crystal	space group	system	functional	remark	result
LiInTe2	I-42d	(110) surface, atoms: as cut, against: water	band alignment (HSE06, as a correction to r2SCAN+rVV10)	-	energy difference E_C − E(H⁺/H₂) at pH 7 (HSE06, vacuum scale) 1.08 eV; VBM offset below the O₂/H₂O redox level at pH 7 (HSE06) 0.16 eV; min(HER margin, OER margin) at pH = 7 from HSE06 0.16 eV
2H-SiC	P63mc	(10-10) surface, against: water	band alignment (HSE06, as a correction to r2SCAN+rVV10)	-	energy difference E_C − E(H⁺/H₂) at pH 7 (HSE06, vacuum scale) 0.97 eV; VBM offset below the O₂/H₂O redox level at pH 7 (HSE06) 0.93 eV; limiting overpotential available for splitting neutral water on the most stable crystal face at the HSE06 level 0.93 eV
LiCuSiS3	Cc	(010) slab	band alignment (HSE06, as a correction to r2SCAN+rVV10)	a learned potential puts a cut that couldn't be used 0.12 J/m² lower	energy difference E_C − E(H⁺/H₂) at pH 7 (HSE06, vacuum scale) 1.09 eV; VBM offset below the O₂/H₂O redox level at pH 7 (HSE06) 0.75 eV; limiting overpotential available for splitting neutral water on the most stable crystal face at the HSE06 level 0.75 eV
tungsten disulfide	P-6m2	(0001) slab, against: water	band alignment (HSE06, as a correction to r2SCAN+rVV10)	-	energy difference E_C − E(H⁺/H₂) at pH 7 (HSE06, vacuum scale) 0.23 eV; VBM offset below the O₂/H₂O redox level at pH 7 (HSE06) 0.31 eV; limiting overpotential available for splitting neutral water on the most stable crystal face at the HSE06 level 0.23 eV